DFT-PBE gives ZrCd3 (Pm-3m) a formation energy of -0.11 eV/atom. PET-OMat-S (machine-learned potential) gives intermetallic Li<sub>2</sub>Ni<sub>3</sub>Ga (R-3m, no. 166) a lowest optical phonon at the zone centre (negative if imaginary) of 93.81 cm⁻¹.